Computed values

bare TiN(100) versus amorphous SiO₂ with 4.1 OH per nm², initial uptake of tricarbonyl(trimethylenemethane)ruthenium after the inhibitor benzenethiol (100 Pa; a layer with a one-molecule gap in each cell wherever it stays), at 10 Pa precursor / transition-state theory on rev-vdW-DF2//r²SCAN+rVV10 (no better than guessing on published processes) (remark: this method missed its lab check on sticking probabilities; first steps on ideal surfaces, not a film's selectivity; one patch of a glass that a learned potential made; the reference surface relaxed to a lower form; the slab has a lower form; this approach missed its lab check on selectivity; uptake on TiN(100) is rough) / log10 of the uptake rate on TiN(100) over that on SiO2 (150 °C) -4.8